First-principles data

dissociative ionization of gas-phase NbFCl2 by electron impact to give NbFCl⁺ + Cl + 2e⁻; B2GP-PLYP-D3(BJ)//ωB97X-D3(BJ) (remark: not checked against measurements); reaction threshold energy from thermochemistry at 0 K: 12.49 eV
zinc-blende AlP (space group F-43m), As on P's site, neutral; PBEsol (partly with r2SCAN force constants) + T-matrix and Boltzmann transport (remark: the same calculation in r2SCAN missed its lab check); defect concentration for a 10% reduction in lattice thermal conductivity at 300 K: 1.2e+19 cm^-3; defect concentration for a 50% reduction in lattice thermal conductivity at 300 K: 2.2e+20 cm^-3
bare Si(100), with buckled dimers (p(2×2)), C atom (bonded to O, and to Si of the surface) of intact adsorbed CO, coverage 0.85 per nm²; HSE06 ΔSCF on r2SCAN+rVV10 geometries (remark: not checked against measurements; less sure, as electrons probably drifted into a level that the hole pulls down); C 1s CLS vs. O-bonded C in gas-phase CO: -4.15 eV
the gas-phase dissociation BH2(OH2)⁻ (in loosely held pieces) → BH(OH2)⁻ (as loosely held pieces) + H; ωB97M-V//ωB97X-D3(BJ) (remark: not checked against measurements); ΔE_diss(0 K): 3.66 eV
amorphous Al2O3 with 7.2 OH per nm², inhibitor layer of (dimethylamino)dimethyl(3,3,3-trifluoropropyl)silane (bound by SiMe2(C2H4CF3)(NMe2) + H* → SiC5H10F3* + C2H7N), 1.11 nm² cell; r2SCAN+rVV10 (remark: this method missed its lab check on layers' densities and losses; one patch of a glass that a learned potential made; the slab has a lower form); reaction energy per added molecule from 0 to 0.9 per nm²: -1.32 eV; reaction energy per added molecule from 0.9 to 1.8 per nm²: -1.34 eV; reaction energy per added molecule from 1.8 to 2.7 per nm²: -0.75 eV
amorphous WO3 slab with a surface OH density of 4.1 per nm², modeling the native oxide on tungsten, MoO2Cl2 adsorbed on a full inhibitor layer of ethanol (bound by EtOH + OH* → C2H5O* + H2O; 3.4 per nm²), less one molecule per cell,, supercell area 1.46 nm², p_gas = 10 Pa; transition-state theory on r2SCAN+rVV10 (remark: not checked against measurements; one patch of a glass that a learned potential made; with estimated vibrations); common logarithm of the fraction of sites occupied by the intact molecule at equilibrium at 400 °C, disregarding reactions: -8.3
amorphous indium gallium zinc oxide with an atomic ratio of In:Ga:Zn = 1:3:2, Ga atom (neighbours O at 1.85, 1.88, 1.88 and 1.94 Å; nearest metal Ga at 2.89 Å; 2.43 Å from the defect) at interstitial H (charge 0; as H on metal; nearest metals Zn at 1.8 Å, Ga at 2.4 Å, Ga at 2.6 Å, Ga at 3.1 Å and Ga at 3.3 Å); r²SCAN (remark: a learned potential made the glass; this method's Ga and In couplings were 30 to 70% too small in two measured radicals; the isotropic part lacks core polarization; this form is never the stable one in HSE06); ⁶⁹Ga Fermi-contact hyperfine constant: -39.9 MHz; smallest-magnitude principal value of the ⁶⁹Ga hyperfine tensor: -36.3 MHz; ⁶⁹Ga hyperfine coupling Ayy (intermediate-magnitude principal value): -41.4 MHz; principal ⁶⁹Ga HFCC (largest in magnitude): -41.9 MHz
Sc-substituted wurtzite AlN (4.17% cation-site substitution), unstressed, disorder represented by a single Al46Sc2N48 quasirandom cell; r2SCAN+rVV10; calculated density: 3.295 g/cm^3; ω_eff,⊥ of the polar phonons (⊥ c): 670 1/cm; effective polar optical phonon frequency parallel to the c axis: 607 1/cm